Computed values

LAK predicts that Ag3Cu3Sn2 [No. 160] has a density of states N(E) averaged over approximately EF ± 0.2 eV of 0.220 states/eV per atom.

rev-vdW-DF2 predicts that ordered W0.5Mo0.5O3 [No. 11] (ε_biax = +2.25% in the (001) plane) has a harmonic average of the effective mass of holes over crystal directions of 1.843 m₀, an energy difference ΔE with respect to the unstrained lattice of 10.67 meV per atom and a mean in-plane stress σ∥ (positive = tensile) of 5.812 GPa.

PET-OMat-S (machine-learned potential) gives Mn2NiMgAl4 [No. 47] an average volume per atom of 14.1 Å^3/atom.

r²SCAN gives ordered AgCl0.8Br0.2 [No. 139] a harmonic average of the effective mass of holes over crystal directions of 0.557 m₀.